Simulation summary

Mg substituting for Al paired with O substituting for N at the 180° domain wall on (11-20) in wurtzite AlN, the armchair inversion boundary, charge 0, defect at (0.333, 0.667, 0) and (-0.333, 0.333, 0) of the non-polar parent's cell, one defect per 107 Å² of wall by r²SCAN+rVV10 => shortest bond of O (in its preferred domain) 1.88 Å, Bader charge of O (in its preferred domain) -1.78 e